Calculated properties

tetragonal Cr1 Pt9 Zn2 (P4/mmm) | r2SCAN with spin–orbit coupling | MAE density: 1.36 MJ/m³ | E_MCA: 1.5 meV per magnetic atom
tetragonal Cu5 Ni2 Pt1 (I4/mmm) | r2SCAN with spin–orbit coupling | MAE density: -0.017 MJ/m³ | E_MCA: -0.0050 meV per magnetic atom
tetragonal Fe3 V2 Zn1 (P4/mmm) | r2SCAN with spin–orbit coupling | MAE density: -0.49 MJ/m³ | E_MCA: -0.045 meV per magnetic atom
cubic Al1 Co1 Cu1 Nb1 (F-43m) | r2SCAN with spin–orbit coupling | MAE density: -0.31 MJ/m³ | E_MCA: -0.10 meV per magnetic atom
hexagonal Fe3 Ge1 Nb2 (P6_3/mmc) | r2SCAN with spin–orbit coupling | MAE density: -0.051 MJ/m³ | E_MCA: -0.0088 meV per magnetic atom
orthorhombic Cu1 Ni6 Rh1 (Fmmm) | r2SCAN with spin–orbit coupling | MAE density: 0.36 MJ/m³ | E_MCA: 0.028 meV per magnetic atom | anisotropy field: 1.3 T | magnetic hardness parameter κ: 0.97 | theoretical maximum energy product: 95 kJ/m³